ωB97X-D3(BJ) predicts that gaseous Zr(NEt2)2⁺ (doublet, rearranged, cation of: bis(diethylamido)zirconium) has a shortest d(Zr–N) of 1.973 Å.